Calculated properties

When ScHfSb (space group No. 129) is calculated with LDA, the density of states within about 0.2 eV of the Fermi level is 0.856 states/eV per atom.